* theta-Al2O3, Va(Al)-Va(O) complex, charge -2, spin 1/2, on the Al site with 4 O at a mean 1.77 Å and the O site with 3 Al at a mean 1.83 Å, about Cs symmetry, nucleus: Al with 5 O at 1.85 to 1.99 Å, with the most spin, mean of 2 alike: DD-PBE0 on HSE06 geometries (remark: the isotropic part lacks core polarization) ²⁷Al isotropic hyperfine coupling constant 312 MHz, axial hyperfine coupling constant b of ²⁷Al with A∥ = a + 2b 19.0 MHz
* 2H-AlN, C(i), charge +3, spin 1/2, about C3v symmetry, nucleus: Al with 3 N at 1.83 to 1.85 Å, 3.86 Å from the atom with the most spin, mean of 3 alike: DD-PBE0 on HSE06 geometries (remark: this charge is never the stable one; a lower, rearranged state exists; the isotropic part lacks core polarization) ²⁷Al isotropic hyperfine coupling constant 3.89 MHz, axial hyperfine coupling constant b of ²⁷Al with A∥ = a + 2b 0.98 MHz